{"compound": "Mo3VS2Se6", "space_group": "P3m1", "system": "on the lattice of Hf3VS2Se6", "method": "rev-vdW-DF2", "mean distance to the nearest neighbour [Å]": 2.556, "mean distance from the Mo site to its 6 nearest neighbours [Å]": 2.591}
{"compound": "C₁₄H₁₂Cl₆Si₂", "space_group": "P1̄, No. 2", "method": "B3LYP", "calculated band gap [eV]": 5.57}
{"compound": "Pt3TiTeSe7", "space_group": "Cm", "method": "mBEEF", "density of states within about 0.4 eV of the Fermi level [states/eV per atom]": 0.160}
{"compound": "HgPbS₂", "space_group": "P4̄m2, No. 115", "method": "r²SCAN", "formation energy [eV per atom]": -0.30}
{"compound": "FeBr₃", "space_group": "R3̄, No. 148", "method": "HISS", "remark": "doubtful: the k-points may have missed a band edge, or a crossing of bands", "calculated band gap [eV]": 3.14}
{"compound": "Cd4S2SeTe", "space_group": "P3m1", "method": "GGA-PBEsol", "bulk modulus [GPa]": 53}
{"compound": "chalcopyrite CuBSe₂", "system": "+1% equibiaxial strain in (100)", "method": "GGA-PBEsol", "hole mass (harmonic mean over directions) [m_e]": 0.339, "median energy of the optical transitions [eV]": 4.439, "energy relative to the unstrained cell [meV/atom]": 1.440, "mean in-plane stress, positive in tension [GPa]": 1.413}
{"compound": "Ni₃Pb", "space_group": "Pm3̄m, No. 221", "method": "BLYP", "volume [Å³ per atom]": 14.8}